Within ωB97M-V/SMD//B3LYP-D4, the initial intermediate in aqueous-phase Si–O bond breaking by HF₂⁻ in the Si(OH)₂F–OSi(OH)₃ cluster model of SiO₂ (3 further explicit waters, etchant at 1 mol/L, associative path; at this point: adduct) is found to have a Wiberg bond order (WBO) of the silicon–oxygen bond to the leaving group of 0.66, a q_IAO(central Si) of 1.95 e and a partial charge on the leaving oxygen from intrinsic atomic orbital analysis of -1.03 e.
the TS1 structure on the aqueous-phase pathway for Si–O scission of Si(OH)F₂-OSi(OH)₃ (a molecular model of SiO₂) by the HF₂⁻ anion (3 further explicit waters, etchant at 1 mol/L, associative path; at this point: Si-F forms and H transfer) was studied in ωB97M-V/SMD//B3LYP-D4, where its Wiberg bond order (WBO) of the silicon–oxygen bond to the leaving group equals 0.75, its q_IAO(central Si) equals 2.03 e, its partial charge on the leaving oxygen from intrinsic atomic orbital analysis equals -1.02 e and its Si-F Wiberg bond order (forming bond) equals 0.20.
the transition state in the aqueous cleavage of the Si-O bond of Si(CH3)2-O in the ring Si(CH3)2O(SiH2O)2 (a cluster model of a low-k organosilicate) by water (helped by H3PO4) (3 further explicit waters, etchant at 1 mol/L, direct path with no adduct; at this point: Si-O forms, Si-O breaks and 2 H transfers) was studied in ωB97M-V/SMD//B3LYP-D4, where its Wiberg bond order (WBO) of the silicon–oxygen bond to the leaving group equals 0.38, its q_IAO(central Si) equals 1.64 e, its partial charge on the leaving oxygen from intrinsic atomic orbital analysis equals -0.89 e and its Si-O Wiberg bond order (forming bond) equals 0.34.
Within ωB97M-V/SMD//B3LYP-D4, the third intermediate in the aqueous cleavage of the Si-O bond of Si(OH)3-OH by H2O2 (keeping its O-O bond) (3 further explicit waters, etchant at 1 mol/L, associative path; at this point: adduct) is found to have a Wiberg bond order (WBO) of the silicon–oxygen bond to the leaving group of 0.37, a q_IAO(central Si) of 1.88 e and a partial charge on the leaving oxygen from intrinsic atomic orbital analysis of -0.70 e.
the reaction intermediate for Si–O bond cleavage by F⁻ in Si(OH)₃-OSi(OSiH₃)₃ (SiO₂ cluster model) in aqueous solution (3 further explicit waters, etchant at 1 mol/L, associative path; at this point: adduct) was studied in ωB97M-V/SMD//B3LYP-D4, where its Wiberg bond order (WBO) of the silicon–oxygen bond to the leaving group equals 0.54, its q_IAO(central Si) equals 1.90 e, its partial charge on the leaving oxygen from intrinsic atomic orbital analysis equals -1.03 e and its Wiberg bond order of the new Si–F bond equals 0.47.
Within ωB97M-V/SMD//B3LYP-D4, the intermediate in the aqueous cleavage of the Si-O bond of Si(CH3)2(OH)-OSiH3 (a cluster model of a low-k organosilicate) by water (helped by H3PO4) (3 further explicit waters, etchant at 1 mol/L, associative path; at this point: adduct) is found to have a Wiberg bond order (WBO) of the silicon–oxygen bond to the leaving group of 0.26, a q_IAO(central Si) of 1.65 e and a partial charge on the leaving oxygen from intrinsic atomic orbital analysis of -0.85 e.
Within ωB97M-V/SMD//B3LYP-D4, the second transition state in the aqueous cleavage of the Si-O bond of Si(OH)3-OCH3 (a cluster model of deposited SiO2) by OH⁻ (3 further explicit waters, etchant at 1 mol/L, associative path; at this point: Si-O breaks) is found to have a Wiberg bond order (WBO) of the silicon–oxygen bond to the leaving group of 0.19, a q_IAO(central Si) of 1.89 e and a partial charge on the leaving oxygen from intrinsic atomic orbital analysis of -0.73 e.
the first transition state for Si–O bond cleavage in Si(OSiH₃)₂F-OSiH₃ (SiO₂ cluster model) by NH₃ in water (3 further explicit waters, etchant at 1 mol/L, associative path; at this point: Si-N forms) was studied in ωB97M-V/SMD//B3LYP-D4, where its Wiberg bond order (WBO) of the silicon–oxygen bond to the leaving group equals 0.70, its q_IAO(central Si) equals 1.94 e, its partial charge on the leaving oxygen from intrinsic atomic orbital analysis equals -1.00 e and its Si-N Wiberg bond order (forming bond) equals 0.18.
the second activated complex formed when an aqueous OH⁻ ion cleaves the silicon–oxygen bond of the SiO₂ model compound SiF₃-OSiH₃ (3 further explicit waters, etchant at 1 mol/L, associative path; at this point: Si-O forms) was studied in ωB97M-V/SMD//B3LYP-D4, where its Wiberg bond order (WBO) of the silicon–oxygen bond to the leaving group equals 0.64, its q_IAO(central Si) equals 1.98 e, its partial charge on the leaving oxygen from intrinsic atomic orbital analysis equals -1.03 e and its Si-O Wiberg bond order (forming bond) equals 0.09.
the first transition state in the aqueous cleavage of the Si-O bond of Si(CH(CH3)2)(OH)2-OSiH3 (a cluster model of a low-k film or a silane's monolayer) by HF2⁻ (3 further explicit waters, etchant at 1 mol/L, associative path; at this point: Si-F forms) was studied in ωB97M-V/SMD//B3LYP-D4, where its Wiberg bond order (WBO) of the silicon–oxygen bond to the leaving group equals 0.63, its q_IAO(central Si) equals 1.78 e, its partial charge on the leaving oxygen from intrinsic atomic orbital analysis equals -1.03 e and its Si-F Wiberg bond order (forming bond) equals 0.22.
the second intermediate in the aqueous cleavage of the Si-O bond of Si(NH2)2(OH)-OSiH3 (a cluster model of silicon oxynitride) by water (helped by H3PO4) (3 further explicit waters, etchant at 1 mol/L, associative path; at this point: adduct) was studied in ωB97M-V/SMD//B3LYP-D4, where its Wiberg bond order (WBO) of the silicon–oxygen bond to the leaving group equals 0.70, its q_IAO(central Si) equals 1.86 e and its partial charge on the leaving oxygen from intrinsic atomic orbital analysis equals -1.02 e.
the third transition state in the aqueous cleavage of the Si-O bond of Si(OH)2F-OSiH3 (a cluster model of SiO2) by HF with HCl (3 further explicit waters, etchant at 1 mol/L, its parts already together, associative path; at this point: Si-O breaks) was studied in ωB97M-V/SMD//B3LYP-D4, where its Wiberg bond order (WBO) of the silicon–oxygen bond to the leaving group equals 0.23, its q_IAO(central Si) equals 2.01 e and its partial charge on the leaving oxygen from intrinsic atomic orbital analysis equals -0.86 e.
Within ωB97M-V/SMD//B3LYP-D4, the third transition state in the aqueous cleavage of the Si-O bond of Si(OSiH3)2(OH)-OSiH3 (a cluster model of SiO2) by HF with H3O⁺ (3 further explicit waters, etchant at 1 mol/L, its parts already together, associative path; at this point: Si-O breaks) is found to have a Wiberg bond order (WBO) of the silicon–oxygen bond to the leaving group of 0.21, a q_IAO(central Si) of 1.96 e and a partial charge on the leaving oxygen from intrinsic atomic orbital analysis of -0.85 e.
Within ωB97M-V/SMD//B3LYP-D4, the first intermediate in the aqueous cleavage of the Si-O bond of SiF2-O in the ring SiF2O(SiH2O)4 (a cluster model of SiO2) by HF with H3O⁺ (3 further explicit waters, etchant at 1 mol/L, its parts already together, associative path; at this point: adduct) is found to have a Wiberg bond order (WBO) of the silicon–oxygen bond to the leaving group of 0.64, a q_IAO(central Si) of 2.00 e and a partial charge on the leaving oxygen from intrinsic atomic orbital analysis of -0.99 e.